Computed values

r2SCAN predicts that trigonal Zn3SeTe2 in P3m1 has a formation energy of -0.6 eV/atom.
PBEsol+U predicts that O3-lithium cobalt dioxide (+3% biaxial strain in (0001), no Poisson relaxation) has a calculated band gap of 2.3 eV.
PBE0@PBE predicts that trigonal Mg3PSb in P3m1 (at p = 6 GPa) has a calculated smallest direct gap of 2.183 eV.
HSE06@PBE gives trigonal Ga2CS in P3m1 a calculated band gap of 2.0 eV.